DFT results

Q: What does PBE0-D3(BJ) give for the gas-phase reaction PdMe2(cod) → PdMe2 + cod (cod: 1,5-cyclooctadiene) (remark: not checked against measurements)?
A: The enthalpy of bond dissociation at 298 K is 161.3 kJ/mol and the reaction entropy ΔSr (298 K, 1 bar) is 203 J/(mol K).

Q: What does LDA give for Zn-doped polar orthorhombic ZrO₂ (Pca2₁) with Zn on 3.12% of cation sites and charge-compensating vacancies on 1.56% of O sites (stress-free, one quasi-random Zr31ZnO63 cell) (remark: not checked against measurements)?
A: The mean electronic dielectric constant is 5.45.

Q: What does ωB97X-D3(BJ) give for gaseous Hf(NEtMe)4 (name: tetrakis(ethylmethylamido)hafnium (TEMAH))?
A: The zero-point energy is 12.031 eV.

Task: estimate the B2GP-PLYP-D3(BJ)//ωB97X-D3(BJ) result for the gas-phase dissociative ionization e⁻ + Hdmap → (CH3)2NCH2CHCH3⁺ (rearranged) + OH + 2 e⁻ (parent molecule: 1-dimethylamino-2-propanol) (remark: this method's mean absolute error is over its lab check's limit).
Answer: thermochemical threshold at 0 K 8.77 eV

Q: What does r2SCAN give for Ag migration by the vacancy mechanism in HfN (space group Fm-3m) (on N's site, paired with a vacancy of N, rich limits set by the pure elements or spontaneous vacancies, ignoring other compounds) (remark: this method missed its lab check; diffusion in real samples may be far faster)?
A: The activation energy of diffusion with equilibrium vacancies, Hf-rich is 3.09 eV and the activation energy of diffusion with equilibrium vacancies, N-rich is 3.97 eV.

Q: What does HSE06 give for the point defect Cr_{Ga} in InGaZnO₄ (indium gallium zinc oxide) (space group P2/m) (Ga and Zn ordered in rows, charge +2, spin 1/2, about Cs symmetry, nucleus: Cr with 5 O at 1.63 to 2.15 Å, part of the defect and with the most spin) (remark: not checked against measurements)?
A: The nuclear quadrupole coupling e²qQ/h of ⁵³Cr is -30.7 MHz and the asymmetry parameter η is 0.35.

Task: estimate the collision-limit rate theory on PW6B95-D3(BJ)//ωB97X-D3(BJ) result for the gas-phase ligand exchange TaBr5 + AlCl3 → TaBr4Cl + AlBrCl2 (remark: not checked against measurements; no saddle was found, and the real rate may be far lower).
Answer: base-10 logarithm of an upper limit to the limiting high-pressure rate constant k∞ in cm³ molecule⁻¹ s⁻¹ at 100 °C -9.7, base-10 logarithm of an upper limit to the limiting high-pressure rate constant k∞ in cm³ molecule⁻¹ s⁻¹ at 200 °C -9.7, base-10 logarithm of an upper limit to the limiting high-pressure rate constant k∞ in cm³ molecule⁻¹ s⁻¹ at 300 °C -9.6 and base-10 logarithm of an upper limit to the limiting high-pressure rate constant k∞ in cm³ molecule⁻¹ s⁻¹ at 400 °C -9.6

Task: estimate the ωB97X-D3(BJ) result for gaseous AlH(NCO) (name: hydrido(isocyanato)aluminium).
Answer: zero-point energy 0.519 eV, ω_min (harmonic) 82 cm-1 and largest harmonic wavenumber 2360 cm-1

Q: What does rev-vdW-DF2 give for the conversion of cyclic BBB to open-chain BBB (both adsorbed) on Ir(211) (remark: not checked against measurements)?
A: The surface reaction energy ΔE, each adsorbate in its own cell is -0.70 eV.

Task: estimate the r2SCAN result for the B_{Ga}–Zn_{Ga} complex in GaN (gallium mononitride) (charge -1, C1 symmetry, local vibrational mode: the 6th highest of 8, in a phonon gap).
Answer: proportion of the vibrational mode's kinetic energy localised on the boron of the defect 0.21, normalized kinetic energy distribution (KED) weight in the mode for a neighboring N atom 1.68 Å away from the defect's B 0.17, normalized kinetic energy distribution (KED) weight in the mode for a neighboring N atom 1.60 Å away from the defect's B 0.15, normalized kinetic energy distribution (KED) weight in the mode for a neighboring N atom 1.67 Å away from the defect's B 0.14, normalized kinetic energy distribution (KED) weight in the mode for a neighboring N atom 1.70 Å away from the defect's B 0.11 and angle of the mode eigenvector to the crystallographic c axis at the defect's boron atom 77 deg

Q: What does r2SCAN+rVV10 give for one CO molecule in organosilicate glass (SiCOH) with CH3/Si = 1 (Si₂₂C₂₂O₃₃H₆₆ model) (at one cell's bottleneck, centred 1.75 Å from the nearest atom of the undisturbed glass, closest contact C to H 2.43 Å, at the transition state) (remark: the glass is a bond-switching model; what the saddle joins is unconfirmed; the top is approximate, as no saddle converged)?
A: The QTAIM charge of the molecule is -0.02 e, the intramolecular bond distance is 1.136 angstrom, the displacement of the most displaced atom of the amorphous host is 1.00 angstrom and the host strain energy is 0.11 eV.

Q: What does rev-vdW-DF2 give for the reaction Mo((CH3)3CN)2(N(CH3)2)2(g) + 12 HCOOH(g) → Mo(s) + 24 CO(g) + 27 H2(g) + 2 N2(g) (remark: this method missed its lab check, putting depositions too far uphill)?
A: The electronic reaction energy ΔEr is 35.28 eV, the Gibbs reaction energy at 200 °C, all gases at 1 bar each is 2.57 eV, the Gibbs reaction energy at 300 °C, all gases at 1 bar each is -2.83 eV and the Gibbs reaction energy at 400 °C, all gases at 1 bar each is -8.27 eV.

Q: What does r2SCAN+rVV10 give for the reaction MoCp2H2 → MoH2(C5H5)* + C5H5* (MoCp2H2 = bis(cyclopentadienyl)dihydridomolybdenum) at a full inhibitor layer of bis(dimethylamino)dimethylsilane (bound by SiMe2(NMe2)2 → SiC4H12N* + C2H6N*; 1.1 per nm²) on bare TiN(100) slab (1.78 nm² cell) (remark: not checked against measurements)?
A: The transition-state energy referenced to the reactants at infinite separation is 1.37 eV, the inhibitor-induced shift in transition-state energy (inhibited minus uninhibited surface, each at its best site) is 3.45 eV and the ΔE, separated reactants → adsorbed products is -0.27 eV.

Task: estimate the ωB97M-V without VV10//ωB97X-D3(BJ) result for gaseous SiCl2(NHtBu) (name: (tert-butylamido)dichlorosilicon) (remark: not checked against measurements).
Answer: average static electronic dipole polarizability 17.1 Å^3

Task: estimate the rev-vdW-DF2//r2SCAN+rVV10 result for the removal of one surface atom as Si(g) on 4H-SiC(0001), with one H on each top Si atom, after adsorbing 1.0 O per nm² (0.98 nm² cell) (remark: not checked against measurements; an upper bound; on the hexagonally stacked one of this polytype's two terraces).
Answer: ΔE_removal at the most favorable site found, with any ligands drawn from the surface 11.27 eV

Task: estimate the rev-vdW-DF2 result for HBr adsorbed on W(110).
Answer: closest Br(ads)–W(surf) contact 2.76 angstrom and length of the Br–H bond in the adsorbed state 1.46 angstrom

Q: What does ωB97M-V//ωB97X-D3(BJ) give for gaseous HfCp2F2 (name: bis(cyclopentadienyl)difluorohafnium) (remark: more diffuse functions might bind the anion more; the ion is at best metastable)?
A: The Hf 5d component of the MO hosting the attached electron after geometry relaxation of the anion is 43 %, the C 2p component of the MO hosting the attached electron after geometry relaxation of the anion is 37 %, the F 2p component of the MO hosting the attached electron after geometry relaxation of the anion is 7 %, the weight of the relaxed anion's excess-electron orbital outside the span of the occupied free-atom shells is 9 % and the RMS radius of the excess-electron orbital in the relaxed anion is 2.1 angstrom.

Task: estimate the r2SCAN on HSE06 geometries result for Cr on Si's site in α-quartz SiO2 (space group P3221) (charge 0, spin 1, about C2 symmetry, nucleus: O with 2 Si at 1.61 Å, 3.53 Å from the atom with the most spin, mean of 2 alike).
Answer: nuclear quadrupole coupling constant of ¹⁷O -5.16 MHz and integrated spin magnetization in the atom's Voronoi volume 0.001 electrons

Q: What does rev-vdW-DF2 give for CH₂C(CH₂)O on the (101̄5) surface of ruthenium?
A: The Bader net charge Q_ads is -0.64 e, the work function change upon adsorption at one adsorbate per 1.35 nm² is -0.07 eV and the highest adsorbate normal-mode frequency (harmonic approximation) is 3072 cm-1.

Q: What does r2SCAN give for Zn-site-doped ZnO (P63mc, [Sc]/([Sc]+[Zn]) = 6.25%, N_Sc = 2.6×10²¹ cm⁻³) (periodic array of neutral dopants, at the undoped r2SCAN lattice, no spin-orbit coupling) (remark: the same calculation in HSE06 missed its lab check)?
A: The calculated doped-minus-undoped band gap difference using the host-like band edges is 0.037 eV.

Task: estimate the HSE06 on r2SCAN+rVV10 geometries result for centrosymmetric orthorhombic (Pbcn) Hf₀.₅Zr₀.₅O₂ with Sc dopants on 12.5% and Ta dopants on 12.5% of the metal sites (stress-free, one quasi-random Hf12Zr12Sc4Ta4O64 cell) (remark: not checked against measurements).
Answer: calculated band gap Eg (counting any defect levels) 5.8 eV

Task: estimate the B3LYP-D4/C-PCM result for the third transition state in the aqueous cleavage of the Ge-O bond of Ge(OH)F2-OGe(OH)3 (a cluster model of GeO2) by H2O2 (keeping its O-O bond) (3 further explicit waters, etchant at 1 mol/L, associative path; at this point: H transfer).
Answer: Ge–O_LG distance (LG: leaving group) 1.847 angstrom and unsigned wavenumber of the imaginary mode 248 cm-1

Task: estimate the r2SCAN result for an In atom (bonded to 5 O; 2.72 Å from the defect) at interstitial H (charge +1; as a hydroxyl; nearest metals In at 2.5 Å, In at 2.6 Å, In at 2.7 Å, In at 2.9 Å and In at 3.0 Å) in a-In-Zn-O (cation ratio In:Zn = 5:1) (remark: such values missed their lab check, which had only other elements; a learned potential made the glass).
Answer: QCC C_Q for In-115 237 MHz and electric field gradient asymmetry parameter 0.72

Q: What does HSE06 + transition-state theory with a kT/h prefactor give for a threefold-coordinated N with a dangling bond (bonded to three Ga) near the Al₂O₃/GaN(0001) interface (1.0 Å into the GaN from interface 2, the N face, (000-1), of GaN against Al2O3, total charge 0, reaction: N• + H2 → N-H + H) (remark: one path at one site in one model; not checked against measurements)?
A: The log10 k_−1 (k_−1 in s⁻¹, reverse step, ZPE-corrected) at 125 °C is 6.1 and the log10 k_−1 (k_−1 in s⁻¹, reverse step, ZPE-corrected) at 400 °C is 9.1.